HISS run on O-deficient site (V_O) with 2 H added, close to the a-HfO2/a-In3GaZn2O8 interface, 2.9 Å into the amorphous In3GaZn2O8 from interface 1 (remark: one site in one model; shallow levels aren't counted; the passivant doesn't stay bonded at the defect; includes a wider rearrangement of the stack) finished: stable charge state at the VBM of amorphous In3GaZn2O8 = 4 e, thermodynamically stable charge state for E_F at the a-In3GaZn2O8 CBM = 2 e